Calculated properties

With r²SCAN-D4//ωB97X-D3(BJ), we obtain for dissociative ionization of gas-phase SiF<sub>2</sub>(NH<sub>3</sub>) by electron impact to give SiF(NH<sub>3</sub>)⁺ + F + 2e⁻ (remark: not checked against measurements) a thermochemical threshold energy at 0 K of 12.49 eV.
Calculations on TaClBr<sub>2</sub>⁻ formation by electron attachment to gas-phase TaClBr<sub>3</sub> with loss of a neutral bromine atom with PBE0-D3(BJ)//ωB97X-D3(BJ) (remark: not checked against measurements) yield a thermochemical threshold energy at 0 K of 2.22 eV.
Calculations on the gas-phase dissociative electron attachment e⁻ + Ta(NtBu)Cl3 → Ta(NtBu)Cl2 + Cl⁻ with PBE0-D3(BJ)//ωB97X-D3(BJ) (remark: not checked against measurements) yield a thermochemical threshold energy at 0 K of 1.38 eV.
Calculations on the gas-phase dissociative electron attachment e⁻ + ZnI2 → ZnI + I⁻ with ωB97M-V//ωB97X-D3(BJ) (remark: not checked against measurements) yield a thermochemical threshold energy at 0 K of 0.20 eV.
With PBE0-D3(BJ)//ωB97X-D3(BJ), we obtain for the fragmentation of an isolated Mg(CF<sub>3</sub>)Cl molecule into MgCl⁻ and CF<sub>3</sub> upon electron attachment (remark: not checked against measurements) a thermochemical threshold energy at 0 K of 1.04 eV.
Calculations on the gas-phase dissociative electron attachment e⁻ + YH(OMe)2 → Y(OMe)2⁻ + H with ωB97M-V//ωB97X-D3(BJ) (remark: not checked against measurements) yield a thermochemical threshold energy at 0 K of 2.23 eV.
Calculations on gas-phase OH⁺ formation via e⁻ + CH<sub>2</sub>OH → CH<sub>2</sub> + OH⁺ + 2e⁻ (parent molecule: hydroxymethyl radical) with r²SCAN-D4//ωB97X-D3(BJ) (remark: not checked against measurements) yield a thermochemical threshold energy at 0 K of 17.38 eV.
Calculations on the polar dissociation of an isolated AsHBr₂ molecule to AsBr₂⁺ and H⁻ by electron impact with B2GP-PLYP-D3(BJ)//ωB97X-D3(BJ) (remark: not checked against measurements) yield a thermochemical threshold energy at 0 K of 10.49 eV.
Calculations on the gas-phase dissociative ionization e⁻ + CoOCl → CoO + Cl⁺ + 2 e⁻ with ωB97M-V//ωB97X-D3(BJ) (remark: not checked against measurements) yield a thermochemical threshold energy at 0 K of 16.94 eV.
With CCSD(T)//ωB97X-D3(BJ), we obtain for the gas-phase ion-pair formation e⁻ + nBu → C2H5⁻ + C2H4⁺ + e⁻ (parent molecule: butyl radical) (remark: not checked against measurements) a thermochemical threshold energy at 0 K of 11.60 eV.
Calculations on the reaction LuOF(g) + e⁻ → LuF(g) + O⁻(g) with B2GP-PLYP-D3(BJ)//ωB97X-D3(BJ) (remark: not checked against measurements) yield a thermochemical threshold energy at 0 K of 3.69 eV.
With CCSD(T)//ωB97X-D3(BJ), we obtain for the gas-phase dissociative ionization e⁻ + [CuF]2 → CuF⁺ + CuF + 2 e⁻ (remark: not checked against measurements) a thermochemical threshold energy at 0 K of 12.51 eV.
With r²SCAN-D4//ωB97X-D3(BJ), we obtain for the gas-phase dissociative ionization e⁻ + WEtF5 → WF5 + C2H5⁺ + 2 e⁻ (remark: not checked against measurements) a thermochemical threshold energy at 0 K of 10.35 eV.
Calculations on the gas-phase dissociative electron attachment e⁻ + GaH(NMe2) → GaH⁻ + NMe2 with r²SCAN-D4//ωB97X-D3(BJ) (remark: not checked against measurements) yield a thermochemical threshold energy at 0 K of 1.39 eV.
With ωB97M-V//ωB97X-D3(BJ), we obtain for the gas-phase dissociative electron attachment e⁻ + ZrHF2 → ZrHF⁻ + F (remark: not checked against measurements) a thermochemical threshold energy at 0 K of 6.10 eV.
With B2GP-PLYP-D3(BJ)//ωB97X-D3(BJ), we obtain for the gas-phase dissociative ionization e⁻ + IrF2Cl → IrF2 + Cl⁺ + 2 e⁻ (remark: not checked against measurements) a thermochemical threshold energy at 0 K of 15.39 eV.
With r²SCAN-D4//ωB97X-D3(BJ), we obtain for the gas-phase dissociative electron attachment e⁻ + MoMe2 → MoMe⁻ + CH3 (remark: not checked against measurements) a thermochemical threshold energy at 0 K of 1.85 eV.
With ωB97M-V//ωB97X-D3(BJ), we obtain for the gas-phase electron-impact dissociative ionization ZnH + e⁻ → H⁺ + Zn + 2e⁻ (remark: not checked against measurements) a thermochemical threshold energy at 0 K of 14.35 eV.
With PBE0-D3(BJ)//ωB97X-D3(BJ), we obtain for the gas-phase dissociative electron attachment e⁻ + Al(EtCp)Me → Al(EtCp) + CH3⁻ (remark: not checked against measurements) a thermochemical threshold energy at 0 K of 1.21 eV.
With PBE0-D3(BJ)//ωB97X-D3(BJ), we obtain for the gas-phase ion-pair formation e⁻ + AsH2(NMe2) → AsH2⁻ + NMe2⁺ + e⁻ (remark: not checked against measurements; a ground state's spin is unsure; the ion is taken intact, though it has a lower isomer) a thermochemical threshold energy at 0 K of 9.69 eV.
Calculations on dissociative attachment (e + HfS → Hf + S⁻, gas phase) with CCSD(T)//ωB97X-D3(BJ) (remark: not checked against measurements; includes a large, rough spin-orbit shift; an atom's spin-orbit lowering may be too small) yield a thermochemical threshold energy at 0 K of 4.01 eV.
Calculations on the gas-phase ion-pair formation e⁻ + nPrCHO → CH2CH2CHO⁺ (much stretched) + CH3⁻ + e⁻ (parent molecule: butanal) with CCSD(T)//ωB97X-D3(BJ) (remark: not checked against measurements; DFT may falsely share the charge between the ion's pieces) yield a thermochemical threshold energy at 0 K of 11.83 eV.
Calculations on the gas-phase electron-impact dissociative ionization CH<sub>2</sub>ClCH<sub>2</sub>Cl + e⁻ → CH<sub>2</sub>ClCH<sub>2</sub>⁺ (rearranged) + Cl + 2e⁻ (parent molecule: 1,2-dichloroethane) with B2GP-PLYP-D3(BJ)//ωB97X-D3(BJ) (remark: this method's mean absolute error is over its lab check's limit) yield a thermochemical threshold energy at 0 K of 11.08 eV.
With ωB97M-V//ωB97X-D3(BJ), we obtain for the electron-induced dipolar dissociation of gaseous SiF<sub>4</sub>(NH<sub>3</sub>) into F⁻ and SiF<sub>3</sub>(NH<sub>3</sub>)⁺ (remark: not checked against measurements) a thermochemical threshold energy at 0 K of 8.97 eV.
With CCSD(T)//ωB97X-D3(BJ), we obtain for dissociative ionization of gas-phase AsO<sub>2</sub>(OH) by electron impact to give AsO(OH)⁺ + O + 2e⁻ (remark: not checked against measurements) a thermochemical threshold energy at 0 K of 13.64 eV.
With B2GP-PLYP-D3(BJ)//ωB97X-D3(BJ), we obtain for the gas-phase dissociative ionization e⁻ + TaCl5(SMe2) → TaCl5⁺ + Me2S + 2 e⁻ (remark: not checked against measurements) a thermochemical threshold energy at 0 K of 11.33 eV.
With CCSD(T)//ωB97X-D3(BJ), we obtain for the gas-phase DI process e⁻ + GaCl<sub>2</sub>(NH<sub>3</sub>) → 2e⁻ + GaCl<sub>2</sub>⁺ + NH<sub>3</sub> (remark: not checked against measurements) a thermochemical threshold energy at 0 K of 9.06 eV.
Calculations on SnF<sub>3</sub>⁻ formation by electron attachment to gas-phase SnF<sub>3</sub>I with loss of a neutral iodine atom with B2GP-PLYP-D3(BJ)//ωB97X-D3(BJ) (remark: not checked against measurements) yield a thermochemical threshold energy at 0 K of -1.67 eV.
Calculations on the electron-induced dipolar dissociation of gaseous OsOCl<sub>3</sub> into O⁻ and OsCl<sub>3</sub>⁺ with PBE0-D3(BJ)//ωB97X-D3(BJ) (remark: not checked against measurements) yield a thermochemical threshold energy at 0 K of 12.42 eV.
With r²SCAN-D4//ωB97X-D3(BJ), we obtain for the gas-phase dissociative electron attachment e⁻ + Mo(NtBu)F → Mo(NtBu) + F⁻ (remark: not checked against measurements; a ground state's spin is unsure) a thermochemical threshold energy at 0 K of 3.38 eV.
Calculations on the gas-phase dissociative ionization e⁻ + Mo(dmae) → Mo⁺ + dmae + 2 e⁻ (dmae: 2-dimethylaminoethoxo) with CCSD(T)//ωB97X-D3(BJ) (remark: not checked against measurements) yield a thermochemical threshold energy at 0 K of 10.53 eV.
With ωB97M-V//ωB97X-D3(BJ), we obtain for the electron-induced heterolysis SiH(OH)<sub>3</sub> → SiH(OH)<sub>2</sub>⁺ + OH⁻ in the gas phase (remark: not checked against measurements) a thermochemical threshold energy at 0 K of 10.82 eV.